Simulation summary

Formula; Symmetry; Method; Electric field gradient Vzz at Ni [×10²¹ V/m²]; ηQ(Ni); abs(CQ) for Ni [MHz]; Position of the highest-frequency peak in the nickel NQR spectrum [MHz]
La3Ni2Rh7; R-3m, No. 166; r2SCAN; 1.77; 0.00; 6.94; 3.47